Simulation summary

Task: estimate the r2SCAN result for cubic Cu (No. 225) ([100] tensile test at a constant confining pressure of 8 GPa, other stresses relaxed, stress and strain measured from the hydrostatically compressed state) (remark: past the first instability in r2SCAN).
Answer: dilatation at 25% applied strain in tension 10.9 %, dilatation at 27.5% applied strain in tension 12.4 %, dilatation at 30% applied strain in tension 14.1 %, dilatation at 32.5% applied strain in tension 15.8 %, dilatation at 35% applied strain in tension 17.6 % and dilatation at 37.5% applied strain in tension 19.4 %

Task: estimate the transition-state theory on ωB97M-V//r2SCAN+rVV10 result for the reaction O-H* + MoO2Cl2 → O-MoO2Cl* + HCl at a full inhibitor layer of butanoic acid (bound by nPrCOOH + OH* → C4H7O2* + H2O; 3.4 per nm²) on a-SiO₂ slab with 4.1 surface OH per nm² (1.45 nm² surface unit cell, gas-phase pressure of 10 Pa) (remark: not checked against measurements; an unconfirmed saddle; one patch of a glass that a learned potential made; the separated products may be too high; the slab has a lower form; with estimated vibrations).
Answer: log10 of the net rate per site in s⁻¹ at 250 °C, ignoring competing reactions -8.1, log10 of the net rate per site in s⁻¹ at 400 °C, ignoring competing reactions -6.5 and log10 of the net rate per site in s⁻¹ at 550 °C, ignoring competing reactions -5.4

Task: estimate the rev-vdW-DF2 result for the reaction chd* → cyclo[CH2CHCHCHCHCH]* + H* on Si-terminated C54-TiSi2(111) (chd: 1,3-cyclohexadiene) (remark: not checked against measurements).
Answer: surface reaction energy ΔE, each adsorbate in its own cell 0.21 eV

Q: What does r2SCAN give for Co at the coincidence interface of Cu(111) with N-terminated wurtzite AlN(000-1) (one solute atom per 0.72 nm², matched at 13:9 surface cells, rotated by 13.9°, AlN strained by -2.2% and -2.2%) (remark: this method missed its lab check; an idealized interface, with no sites tried inside the AlN; the fracture surfaces are metastable; the conductor would break within itself first)?
A: The Rice-Wang change in work of separation per solute atom, solute on the Cu fracture surface (negative if embrittling) is 0.26 eV and the change in work of separation per unit area (solute on the Cu fracture surface) is 0.06 J/m^2.

Task: estimate the r2SCAN result for an O atom (bonded to 3 Ga; 3.53 Å from the defect) at interstitial H (charge -1; as a hydroxyl; nearest metals Ga at 2.4 Å, Ga at 2.7 Å, Ga at 2.8 Å, Ga at 2.9 Å and Ga at 3.1 Å) in amorphous Ga2O3 (remark: not checked against measurements; a learned potential made the glass; metals trap two of the electrons, and in HSE06 such forms are almost never as stable as charge +1; without the cell's charged background, about 0.2 eV higher per unit of positive charge; with the core hole its sign may differ).
Answer: initial-state ΔBE(O 1s) vs. the O mean in the defect-free film -0.20 eV and initial-state chemical shift of the O 1s XPS binding energy from the same atom's defect-free value -0.23 eV

Q: What does ωB97M-V//ωB97X-D3(BJ) give for NH₂⁻ loss from Te(NH₂)₂⁻ to form Te(NH₂) in the gas phase (remark: not checked against measurements)?
A: The ΔE_diss(0 K) is 1.78 eV.

Task: estimate the rev-vdW-DF2//r2SCAN+rVV10 result for butanethiol adsorbed on θ-TaN(0001), with a full layer of NH in the places of the next N (0.89 nm² cell) (remark: not checked against measurements; a structure isn't fully relaxed; its electronic state is in doubt).
Answer: energy of molecular adsorption, with negative values meaning bound -0.53 eV

Task: estimate the HSE06 ΔSCF on r2SCAN geometries result for a nitrogen substitutional on carbon neighboring an interstitial oxygen atom in 4H-SiC (4H polytype, charge -1, on the C site with 4 Si at 1.89 Å, atom: O with 3 Si at 1.69 to 1.77 Å, part of the defect) (remark: such values missed their lab check).
Answer: O 1s core-level binding energy shift relative to substitutional O on the C site in charge state +2 -4.46 eV

Task: estimate the r2SCAN result for a Zn atom (bonded to 4 O; 2.52 Å from the defect) at an O vacancy (charge +2; the missing O was bonded to 2 In and 2 Zn; nearest metals Zn at 2.3 Å, In at 2.4 Å, Zn at 2.5 Å, In at 2.6 Å and Zn at 3.0 Å) in amorphous 5:1:6 indium-gallium-zinc oxide (remark: such values missed their lab check; a learned potential made the glass).
Answer: ⁶⁷Zn C_Q 27.3 MHz and η (EFG) 0.67

Q: What does r2SCAN with a full core hole give for an O atom (neighbours Zn at 1.93 Å (which has 4 O), Zn at 1.94 Å (4 O), Zn at 1.97 Å (4 O)) in amorphous In-Zn-O with In:Zn = 1:1 (melt-quench model no. 1, without defects, 1 eV smearing, energy calibration from the experimental ZnO peak position) (remark: such values missed their lab check; a learned potential made the glass)?
A: The photon energy at which the O K-edge absorption cross section first reaches 0.25 Mb is 531.58 eV, the intensity-weighted mean energy of the O K-edge absorption (528–548 eV) is 538.45 eV, the position of the 1st of 2 absorption peaks at the O K edge is 533.2 eV and the position of the 2nd of 2 oxygen K-edge absorption peaks is 542.2 eV.

Q: What does r2SCAN+rVV10 give for an unsupported (001) nanosheet comprising 6 cationic layers of orthorhombic Pca21-HfO₂ (polarization axis c, -1.5% applied biaxial strain, adsorbate-free, faces identified by their as-cleaved polarity) (remark: not checked against measurements; the film left that phase as it relaxed, and what it became depends on the search)?
A: The average cation Bader charge in cation layer 1 (counted from the positive polar surface) is 2.58 e, the average cation Bader charge in cation layer 2 (counted from the positive polar surface) is 2.65 e, the average cation Bader charge in cation layer 3 (counted from the positive polar surface) is 2.65 e, the average cation Bader charge in cation layer 4 (counted from the positive polar surface) is 2.65 e, the average cation Bader charge in cation layer 5 (counted from the positive polar surface) is 2.65 e and the average cation Bader charge in cation layer 6 (counted from the positive polar surface) is 2.58 e.

Q: What does optB88-vdW//rev-vdW-DF2 give for the reaction Rh(acac)(CO)2(g) + 49/4 O3(g) → Rh(s) + 7 CO2(g) + 5/4 H2(g) + 49/4 O2(g) + 9/4 H2O(g) (acac: acetylacetonate) (remark: this method missed its lab check, putting depositions too far uphill)?
A: The electronic energy of reaction is -42.17 eV, the reaction free energy at 200 °C with each gas at 1 bar is -48.38 eV, the reaction free energy at 300 °C with each gas at 1 bar is -49.67 eV and the reaction free energy at 400 °C with each gas at 1 bar is -50.93 eV.

Task: estimate the r2SCAN+rVV10 on r2SCAN geometries result for an extra La atom in amorphous sp²-bonded BN (charge +1, mean over cells) (remark: not checked against measurements; the glass is a bond-switching model; charge or spin leaves the guest in some cells; a lower path may be missing).
Answer: effective migration barrier over 10 Å, measured from the lowest site 3.98 eV

Q: What does harmonic transition-state theory on RPBE//rev-vdW-DF2 give for dissociation of adsorbed SiF₂I into SiF₂* and I* on Si-terminated t-MoSi₂(112) (tetragonal) (remark: further bonds break past the saddle)?
A: The decadic logarithm of the forward rate coefficient in s⁻¹ at 200 °C is 3.7, the decadic logarithm of the forward rate coefficient in s⁻¹ at 300 °C is 5.2, the decadic logarithm of the forward rate coefficient in s⁻¹ at 400 °C is 6.3 and the common logarithm of the rate constant of the back reaction in s⁻¹ per site, at 300 °C and unit coverages is 3.8.

Task: estimate the detailed balance with unit sticking on r2SCAN+rVV10//rev-vdW-DF2 result for (CH₃)₃CNH₂* on Si-terminated t-WSi₂(112) (remark: the same calculation in rev-vdW-DF2 missed its lab check on binding energies).
Answer: log10(k_des/s⁻¹) at 200 °C 1.6, log10(k_des/s⁻¹) at 300 °C 4.3 and log10(k_des/s⁻¹) at 400 °C 6.1

Task: estimate the BEEF-vdW on rescaled rev-vdW-DF2 geometries result for Ta substituting for one Ru atom in the outermost plane of stepped Ru(101̄5) (remark: the same calculation in rev-vdW-DF2 missed its lab check on pure metals).
Answer: E_sub (Ta replacing Ru, solid Ta and Ru as references) -0.79 eV and ΔE_seg (this site minus the equivalent site at 3.9 Å depth) 0.12 eV

Q: What does B2GP-PLYP-D3(BJ)//ωB97X-D3(BJ) give for the gas-phase dissociative ionization e⁻ + Mo(EtCp)H2 → MoH2⁺ (rearranged) + EtCp + 2 e⁻ (remark: not checked against measurements)?
A: The 0 K thermochemical limit for the reaction is 10.63 eV.

Q: What does PBE0-D3(BJ)//ωB97X-D3(BJ) give for the SiCl₂(NH₂) + Cl⁺ + 2e⁻ channel in the electron ionization of gas-phase SiCl₃(NH₂) (remark: not checked against measurements)?
A: The 0 K thermochemical limit for the reaction is 17.61 eV.

Q: What does LAK on r2SCAN geometries give for a Ga atom (bonded to 5 O; to 6 O without the defect; 2.16 Å from the defect) at an O vacancy holding one H (charge -1; as H on metal; the missing O was bonded to 4 Ga; nearest metals Ga at 1.7 Å, Ga at 2.0 Å, Ga at 2.2 Å, Ga at 2.2 Å and Ga at 3.3 Å) in amorphous In-Ga-O with In:Ga = 1:2 (remark: such values missed their lab check; a learned potential made the glass; it may ionize in a larger cell; metals trap two of the electrons, and in HSE06 such forms are almost never as stable as charge +1)?
A: The ⁷¹Ga quadrupolar coupling constant C_Q is -18.7 MHz.

Task: estimate the scalar-relativistic PBE0 result for the magnesium–molybdenum neutral-atom pair in isolation (most stable electronic state found, E = 0 for the dissociated atoms) (remark: not checked against measurements).
Answer: interaction potential at an internuclear distance of 1.1 Å 65.53 eV, interaction potential at an internuclear distance of 1.2 Å 43.46 eV, interaction potential at an internuclear distance of 1.3 Å 29.06 eV, interaction potential at an internuclear distance of 1.4 Å 19.88 eV, interaction potential at an internuclear distance of 1.5 Å 14.06 eV and interaction potential at an internuclear distance of 1.6 Å 10.17 eV

Q: What does HSE06 give for a zirconium substitutional on aluminum in corundum (Al₂O₃) (charge 0, spin 1/2, about C1 symmetry, nucleus: Al with 6 O at 1.83 to 1.98 Å, 3.64 Å from the atom with the most spin)?
A: The ²⁷Al quadrupolar coupling constant is -3.16 MHz, the quadrupole asymmetry parameter is 0.82, the spin-up minus spin-down electron count in the atom's Voronoi cell is 0.004 electrons, the PAW-sphere s spin population of the atom is 0.002 electrons, the p-projected spin magnetization within the atom's PAW sphere is 0.001 electrons and the Nd↑ − Nd↓ in the atom's PAW sphere is 0.001 electrons.

Task: estimate the ωB97M-V//ωB97X-D3(BJ) result for the gas-phase dissociative electron attachment e⁻ + AsEt2 → AsEt⁻ + C2H5 (remark: not checked against measurements).
Answer: 0 K thermochemical limit for the reaction 1.64 eV

Q: What does optB88-vdW//rev-vdW-DF2 give for surface decomposition of CH₂CH* to CH₂C* + H* on the Si termination of NiSi₂(111) (remark: the same calculation in rev-vdW-DF2 missed its lab check)?
A: The ETS − EIS, with the adsorbed reactant as initial state is 1.56 eV.

Q: What does rev-vdW-DF2 give for the reaction Al(CH3)3I* → Al(CH3)2I* + CH3* on Al-terminated γ-TiAl(110) (remark: this method missed its lab check; only an estimate, as no saddle converged; a reactant or product has no intact minimum; further bonds break past the saddle)?
A: The ETS − EIS, with the adsorbed reactant as initial state is 0.42 eV.